r²SCAN+rVV10 with HSE06 band edges predicts that hexagonal Cd(10-10) deposited on cubic BAs(110) (remark: this method failed a lab check: a barrier's change between two metals on one substrate) has an n-type Schottky barrier height of 1.44 eV and a p-type Schottky barrier height of 0.314 eV.

r²SCAN+rVV10 with HSE06 band edges predicts that W(110) on BeO(11−20) has an n-type Schottky barrier height of 5.01 eV.